DFT results

Calculations on the (110) surface of CrIr2Zn (P4/mmm) (3.8 Å film) with r2SCAN yield a work function of 4.96 eV.
Calculations on ordered Zn0.75Cd0.25S0.25Se0.5Te0.25 (Ima2, orthorhombic) with Stillinger-Weber (force field) yield a transverse speed of sound in a polycrystal of 2.497 km/s and an elastic Debye temperature of 285.3 K.
With r2SCAN, we obtain for TaNi6Zn (P-6m2, hexagonal) (remark: doubtful: the average over energy may be far from the value at the Fermi level itself, and can even change the other way) a density of states within about 0.4 eV of the Fermi level of 0.816 states/eV per atom.
With PBEsol, we obtain for the (11-20) surface of HgZn4S3Te2 (R3m) (4.1 Å film) a surface energy of 0.22 J/m².
With vdW-DF3-opt1, we obtain for the (110) surface of Li2O (Fm-3m) (8.1 Å film) an ionization potential of 5.13 eV.
With SevenNet-0 (machine-learned potential), we obtain for Ba2TiRuO6 (Fm-3m) a shear modulus (Hill average) of 72.53 GPa, a Young's modulus (Hill average) of 187.6 GPa, an elastic constant C11 of 234.7 GPa, an elastic constant C12 of 109.9 GPa, an elastic constant C44 of 80.17 GPa and a highest zone-centre vibration of the computed cell of 670.6 cm⁻¹.
Calculations on the (010) surface plane of FrRbCu2Te2 (Cm, monoclinic) (8.7 Å film) with MS-B86bl (remark: doubtful: it includes the strain energy of another functional's geometry) yield a surface energy of 0.28 J/m².
Calculations on a 2D form of ordered Sn0.5Ge0.5Se (P21/c, monoclinic) (1 layer) with rVV10 (remark: doubtful: it relaxed to a cell whose proportions differ from the given one's by over 8%) yield a hole mass (harmonic mean over directions) of 0.216 m_e.
With PBEsol+DMFT, we obtain for the (110) surface plane of TaNbCrFe (P4mm, tetragonal) (6.5 Å film) a largest lasting moment of a d shell in the paramagnet of 1.655 μB and a largest instantaneous moment of a d shell of 2.552 μB.
With GAM, we obtain for CuAg6Pd5Sn4 (Fmm2, orthorhombic) a density of states within about 0.4 eV of the Fermi level of 0.354 states/eV per atom.
With HSE06, we obtain for HfNiSi2 (P4/nmm, tetragonal) a density of states within about 0.2 eV of the Fermi level of 0.390 states/eV per atom.
Calculations on Ti3PdPt2In3 (P-6, hexagonal) with r2SCAN (remark: doubtful: the cell and its end members may not have kept one structure) yield an energy of mixing from TiPdIn and TiPtIn in the P-62m structure of 4.235 meV/atom.
With r2SCAN, we obtain for substitutional Hf on the Zr site (HfZr) in ZrPt6Sn (P4/mmm, tetragonal) (1 in 4) a lattice constant a of 4.017 Å, a lattice constant c of 8.071 Å, a mean distance from the doped site to its 12 nearest neighbours of 2.823 Å and a change in volume per atom of -0.143 %.
With PBEsol, we obtain for the (001) surface plane of MgPd2As (Cmcm, orthorhombic) (3.6 Å film) a density of states within about 0.2 eV of the Fermi level of 0.421 states/eV per atom.
Calculations on Sn substituting for Ti (7-fold site) in Ti5Se4 (I4/m) (1 in 15) with r²SCAN+D3(BJ)+SOC yield a density of states within about 0.4 eV of the Fermi level of 0.654 states/eV per atom.
With r2SCAN, we obtain for the (010) surface plane of Eu2CN2Cl2 (C2/m, monoclinic) (10.3 Å film) an ionization potential of 2.24 eV.